{"compound": "clean (111) surface of copper", "system": "surface Cu atom (bonded to 9 Cu, and to W of the adsorbate; 0.1 Å below the adsorbate-free surface's top heavy atom; one of 2 alike) beside the adsorbed product of the step W(CO)5* → W(CO)4* + CO* (earlier: W(CO)6 dissociates at its bond to CO), 1.14 nm⁻² coverage", "method": "r²SCAN on r²SCAN+rVV10 geometries", "remark": "the product may have lower forms", "Bader charge on Cu in the ground state [e]": -0.09, "Bader charge of Cu with the core hole (hole charge included) [e]": 0.41, "CLS_max − CLS_min for Cu 2p3/2 over like atoms (initial state) [eV]": 0.24}